Computed values

[binary-encounter-Bethe (BEB) theory on G0W0 levels//ωB97X-D3(BJ)] gaseous Ta(NtBu)F, name: (tert-butylimido)fluorotantalum (remark: not checked against measurements; spin-contaminated): Maxwell-averaged electron ionisation rate coefficient ⟨σv⟩ at T_e = 2 eV = 1.2e-15 m³/s, Maxwell-averaged electron ionisation rate coefficient ⟨σv⟩ at T_e = 3 eV = 6.8e-15 m³/s, Maxwell-averaged electron ionisation rate coefficient ⟨σv⟩ at T_e = 5 eV = 3.5e-14 m³/s, Maxwell-averaged electron ionisation rate coefficient ⟨σv⟩ at T_e = 10 eV = 1.6e-13 m³/s
[binary-encounter-Bethe (BEB) theory on G0W0 levels//ωB97X-D3(BJ)] gaseous PtH2, name: platinum dihydride (remark: not checked against measurements): Maxwell-averaged electron ionisation rate coefficient ⟨σv⟩ at T_e = 2 eV = 4.5e-16 m³/s, Maxwell-averaged electron ionisation rate coefficient ⟨σv⟩ at T_e = 3 eV = 3.1e-15 m³/s, Maxwell-averaged electron ionisation rate coefficient ⟨σv⟩ at T_e = 5 eV = 1.7e-14 m³/s, Maxwell-averaged electron ionisation rate coefficient ⟨σv⟩ at T_e = 10 eV = 7.2e-14 m³/s
[binary-encounter-Bethe (BEB) theory on G0W0 levels//ωB97X-D3(BJ)] gaseous Si(OH)(OMe)2, name: hydroxodimethoxosilicon (remark: not checked against measurements): Maxwell-averaged electron ionisation rate coefficient ⟨σv⟩ at T_e = 2 eV = 3.4e-16 m³/s, Maxwell-averaged electron ionisation rate coefficient ⟨σv⟩ at T_e = 3 eV = 2.6e-15 m³/s, Maxwell-averaged electron ionisation rate coefficient ⟨σv⟩ at T_e = 5 eV = 1.7e-14 m³/s, Maxwell-averaged electron ionisation rate coefficient ⟨σv⟩ at T_e = 10 eV = 9.1e-14 m³/s
[binary-encounter-Bethe (BEB) theory on G0W0 levels//ωB97X-D3(BJ)] gaseous Al(OEt)3, name: triethoxoaluminium (remark: not checked against measurements): Maxwell-averaged electron ionisation rate coefficient ⟨σv⟩ at T_e = 2 eV = 4.1e-16 m³/s, Maxwell-averaged electron ionisation rate coefficient ⟨σv⟩ at T_e = 3 eV = 3.9e-15 m³/s, Maxwell-averaged electron ionisation rate coefficient ⟨σv⟩ at T_e = 5 eV = 2.9e-14 m³/s, Maxwell-averaged electron ionisation rate coefficient ⟨σv⟩ at T_e = 10 eV = 1.6e-13 m³/s
[binary-encounter-Bethe (BEB) theory on Hartree-Fock orbitals with an ωB97M-V threshold] gaseous MgH(OMe), name: hydrido(methoxo)magnesium (remark: not checked against measurements): Maxwell-averaged electron ionisation rate coefficient ⟨σv⟩ at T_e = 2 eV = 3.3e-16 m³/s, Maxwell-averaged electron ionisation rate coefficient ⟨σv⟩ at T_e = 3 eV = 2.4e-15 m³/s, Maxwell-averaged electron ionisation rate coefficient ⟨σv⟩ at T_e = 5 eV = 1.4e-14 m³/s, Maxwell-averaged electron ionisation rate coefficient ⟨σv⟩ at T_e = 10 eV = 6.4e-14 m³/s
[binary-encounter-Bethe (BEB) theory on G0W0 levels//ωB97X-D3(BJ)] gaseous HfCl2Br2, name: dibromodichlorohafnium (remark: not checked against measurements): Maxwell-averaged electron ionisation rate coefficient ⟨σv⟩ at T_e = 2 eV = 3.8e-16 m³/s, Maxwell-averaged electron ionisation rate coefficient ⟨σv⟩ at T_e = 3 eV = 3.8e-15 m³/s, Maxwell-averaged electron ionisation rate coefficient ⟨σv⟩ at T_e = 5 eV = 2.7e-14 m³/s, Maxwell-averaged electron ionisation rate coefficient ⟨σv⟩ at T_e = 10 eV = 1.4e-13 m³/s
[binary-encounter-Bethe (BEB) theory on G0W0 levels//ωB97X-D3(BJ)] gaseous ZnCl(hfac), name: chloro(hexafluoroacetylacetonato)zinc (remark: not checked against measurements): Maxwell-averaged electron ionisation rate coefficient ⟨σv⟩ at T_e = 2 eV = 2.1e-16 m³/s, Maxwell-averaged electron ionisation rate coefficient ⟨σv⟩ at T_e = 3 eV = 2.1e-15 m³/s, Maxwell-averaged electron ionisation rate coefficient ⟨σv⟩ at T_e = 5 eV = 1.7e-14 m³/s, Maxwell-averaged electron ionisation rate coefficient ⟨σv⟩ at T_e = 10 eV = 1.1e-13 m³/s
[binary-encounter-Bethe (BEB) theory on G0W0 levels//ωB97X-D3(BJ)] gaseous YH(vinyl)2, name: hydridodivinylyttrium (remark: not checked against measurements): Maxwell-averaged electron ionisation rate coefficient ⟨σv⟩ at T_e = 2 eV = 8.4e-16 m³/s, Maxwell-averaged electron ionisation rate coefficient ⟨σv⟩ at T_e = 3 eV = 5.6e-15 m³/s, Maxwell-averaged electron ionisation rate coefficient ⟨σv⟩ at T_e = 5 eV = 3e-14 m³/s, Maxwell-averaged electron ionisation rate coefficient ⟨σv⟩ at T_e = 10 eV = 1.3e-13 m³/s
[binary-encounter-Bethe (BEB) theory on G0W0 levels//ωB97X-D3(BJ)] gaseous CuH(acac), name: (acetylacetonato)hydridocopper (remark: not checked against measurements): Maxwell-averaged electron ionisation rate coefficient ⟨σv⟩ at T_e = 2 eV = 4.1e-16 m³/s, Maxwell-averaged electron ionisation rate coefficient ⟨σv⟩ at T_e = 3 eV = 3.2e-15 m³/s, Maxwell-averaged electron ionisation rate coefficient ⟨σv⟩ at T_e = 5 eV = 2.1e-14 m³/s, Maxwell-averaged electron ionisation rate coefficient ⟨σv⟩ at T_e = 10 eV = 1.1e-13 m³/s
[binary-encounter-Bethe (BEB) theory on G0W0 levels//ωB97X-D3(BJ)] gaseous CF2=CH, name: 2,2-difluorovinyl radical (remark: not checked against measurements): Maxwell-averaged electron ionisation rate coefficient ⟨σv⟩ at T_e = 2 eV = 7.3e-17 m³/s, Maxwell-averaged electron ionisation rate coefficient ⟨σv⟩ at T_e = 3 eV = 6.8e-16 m³/s, Maxwell-averaged electron ionisation rate coefficient ⟨σv⟩ at T_e = 5 eV = 5.1e-15 m³/s, Maxwell-averaged electron ionisation rate coefficient ⟨σv⟩ at T_e = 10 eV = 3.2e-14 m³/s
[binary-encounter-Bethe (BEB) theory on G0W0 levels//ωB97X-D3(BJ)] gaseous PHCl2, name: dichlorophosphine (remark: not checked against measurements): Maxwell-averaged electron ionisation rate coefficient ⟨σv⟩ at T_e = 2 eV = 2.3e-16 m³/s, Maxwell-averaged electron ionisation rate coefficient ⟨σv⟩ at T_e = 3 eV = 2.1e-15 m³/s, Maxwell-averaged electron ionisation rate coefficient ⟨σv⟩ at T_e = 5 eV = 1.5e-14 m³/s, Maxwell-averaged electron ionisation rate coefficient ⟨σv⟩ at T_e = 10 eV = 7.8e-14 m³/s
[binary-encounter-Bethe (BEB) theory on G0W0 levels//ωB97X-D3(BJ)] gaseous HfF, name: hafnium monofluoride (remark: not checked against measurements): Maxwell-averaged electron ionisation rate coefficient ⟨σv⟩ at T_e = 2 eV = 1.6e-15 m³/s, Maxwell-averaged electron ionisation rate coefficient ⟨σv⟩ at T_e = 3 eV = 6.8e-15 m³/s, Maxwell-averaged electron ionisation rate coefficient ⟨σv⟩ at T_e = 5 eV = 2.6e-14 m³/s, Maxwell-averaged electron ionisation rate coefficient ⟨σv⟩ at T_e = 10 eV = 8.2e-14 m³/s